DFT results

Within DFT-HSE06, Mgᵢ in Al₃As₄In (P4̄3m, #215) (alloy with an ordered atomic arrangement) (remark: the guest may have taken a host atom's site) is found to have a distance between Mg and its nearest neighbor As in the 0 charge state of 2.44 Å.